Computed values

BEEF-vdW predicts that Ta2AlC MAX phase in P63/mmc (compare: mixture) has a formation energy in BEEF-vdW of -0.519 eV per atom, a spread of the formation energy over BEEF-vdW's ensemble of 0.109 eV per atom, a spread of the energy above the mixture of its competing phases of 9 meV per atom and a share of the ensemble in which it lies below the mixture of its competing phases of 62 %.